Within PBEsol, the band of the antisymmetric Ru-C stretch of C bonded to O and Ru (mixed with the torsion of OH bonded to Si; one mode per cell) at the reacting site after the step Ru(chd)(CO)3 → Ru(chd)(CO)2* + CO (chd = 1,3-cyclohexadiene) on (101) surface of α-cristobalite SiO2 with 4.9 Q³ silanols/nm² (1.6 nm² cell) (remark: such values missed their lab check in r2SCAN+rVV10; the product may have lower forms) is found to have a harmonic wavenumber of 528 cm-1.